Computed values

| compound | symmetry | case | experiment | functional | remark | m_e* [mₑ] |
|---|---|---|---|---|---|---|
| In₆TeSe₂S₃ | Cm, monoclinic | under uniaxial strain of -1.2% in the [100] direction | - | PBE+D3(BJ) | - | 0.10 |
| 8H-SiC | - | (0001) biaxial strain, ε = +1.5% | unstrained SiC (phase not stated): electron mass = 0.6 m_e | DFT (PBE) | - | 0.39 |
| InGaAl₂P₄ | Pm, monoclinic | under uniaxial strain of -0.75% in the [010] direction | - | r2SCAN meta-GGA | doubtful | 0.28 |
| BaSrPt₂O₆ | P6̄m2, hexagonal | - | - | LAK | - | 0.90 |
| Zn3SeTe2 | C2221 | - | - | AM05 | - | 0.09 |
| CuAuRe₂O₈ | I4̄, tetragonal | - | - | DFT (PBEsol) | - | 0.97 |
| CaMgCd2Cl8 | P2/m | +3.38% shear strain between [010] and [100] | - | optB88-vdW | - | 0.45 |
| MgGeO₂ | P3m1, trigonal | - | - | DFT (PBE) | - | 0.67 |
| stishovite (SiO₂) | P4₂/mnm, tetragonal | external pressure of 8 GPa | SiO2 (amorphous): electron mass = 0.5 m_e (film, tunnelling effective mass, thermally grown thin oxide, Fowler-Nordheim tunnelling) | LDA (VWN) | - | 0.47 |
| Ba₂LaNbO₆ | C2/m, monoclinic | (010) biaxial strain, ε = -0.8% | - | r2SCAN meta-GGA | - | 0.81 |
| Na2CO3 | C2/m | - | - | PBEsol+D3(BJ) | - | 0.62 |
| Rb₃Au₃Sb₂ | R3̄m, rhombohedral | under uniaxial strain of -2.25% in the [0001] direction | - | DFT (PBE) | - | 0.40 |
| CaAl₂HfO₆ | R32, rhombohedral | - | - | r2SCAN+rVV10 | - | 0.82 |
| SnGe₂SiO₈ | P3, trigonal | - | - | DFT (PBE) | - | 0.55 |
| InTaC₂ | P6₃mc, hexagonal | - | - | DFT (PBE) | - | 0.81 |
| PbTi2SnO6 | P4mm | - | - | DFT (PBEsol) | doubtful | 0.91 |
| In2Ga2AlN5 | Imm2 | +2% biaxial strain in the (001) plane, other dimensions held | - | DFT (PBEsol) | - | 0.10 |
| In₅AlP₆ | Cm, monoclinic | under uniaxial strain of -1% in the [001] direction | - | DFT (PBEsol) | - | 0.08 |
| MgSnTa2O8 | Amm2 | +1% biaxial strain in the (010) plane | - | DFT (PBE) | - | 1.08 |
| MgZnSSe | P3m1, trigonal | cell parameters taken from CdZnSSe | - | DFT (PBEsol) | - | 0.16 |
| RbLaO₂ | R3̄m, rhombohedral | - | - | PBE+D3 | - | 0.68 |
| Al₃As₂Sb | I4̄m2, tetragonal | - | - | DFT (PBE) | - | 0.11 |
| TiSiO₄ | Cc, monoclinic | - | - | DFT (PBE) | - | 3.25 |
| ordered In₀.₂₅Ga₀.₇₅P | R3m, rhombohedral | - | - | MS2 | - | 0.16 |
| Rb₂MgZnF₆ | P4/mmm, tetragonal | (001) biaxial strain, ε = -0.75% | - | DFT (PBEsol) | - | 0.52 |
| Rb2AgInF6 | Fm-3m | - | - | r2SCAN meta-GGA | - | 0.47 |
| Cu₂InAlO₄ | C2/m, monoclinic | - | - | r2SCAN meta-GGA | - | 0.54 |
| Pb2TiSnO6 | Pmm2 | - | - | DFT (PBE) | - | 0.60 |
| YScAl₂N₄ | Pmm2, orthorhombic | - | - | LAK | - | 0.40 |
| In₃Al₂P₂As₃ | R3m, rhombohedral | - | - | DFT (PBEsol) | - | 0.06 |
| ScTlS₂ | P6₃/mmc, hexagonal | strained +3.6% in shear between [0001] and [11̄00] | - | r2SCAN meta-GGA | doubtful | 1.01 |
| CdZn₄SSe₄ | Imm2, orthorhombic | - | - | DFT (PBE) | - | 0.10 |